Calculated properties

When a Ga atom (with a share of the trapped electrons; neighbours O at 1.90, 1.92 and 1.95 Å; nearest metal Zn at 2.55 Å; 1.58 Å from the defect) at an O vacancy (charge 0; the missing O was bonded to 1 Ga and 2 Zn; nearest metals Ga at 1.6 Å, Zn at 1.7 Å, Zn at 2.1 Å, Zn at 2.9 Å and Ga at 3.0 Å) in low-density amorphous InGaZnO4 (5.24 g/cm³) is calculated with r2SCAN meta-GGA (remark: not checked against measurements; a learned potential made the glass; includes a lasting rearrangement of the glass; with the core hole its sign may differ), the ΔEB(Ga 1s, initial state) with respect to the pristine-film Ga average is -0.01 eV and the Ga 1s BE shift (initial state only, same atom, defective minus pristine) is 0.08 eV.